First-principles data

Compound, Symmetry, System, Theory, Result
wolframite InTaO4, P2/c, "+2% biaxial strain in the (010) plane, other dimensions held", CHGNet 0.3.0+D3(BJ) (machine-learned potential), strain energy per atom 10.61 meV per atom; average in-plane stress (σ_xx + σ_yy)/2 (tensile > 0) 6.627 GPa
AsNO2F6, "C2/m, no. 12", under an applied pressure of 1 GPa, optPBE-vdW, mean atomic volume 12 Å³/atom
Nb4WB6, "Cmmm, no. 65", -, MS0, density of states within about 0.4 eV of the Fermi energy 0.312 states/eV per atom
Nb3B4, Immm, "+3.6% uniaxial strain along [100], other dimensions held", DFT (r2SCAN), mean NN distance 2.090 Å; minimum first-shell distance around B 1.801 Å; longest center-to-vertex distance in the B coordination polyhedron 1.897 Å